Calculations on rhombohedral NiFe (R-3m, no. 166) (-1% uniaxial strain parallel to [0001]) with DFT-PBE yield a calculated energy band gap of 0.00 eV.

With PBE+D3(BJ), we obtain for InAlPSb (Pmm2) a calculated energy band gap of 0.27 eV.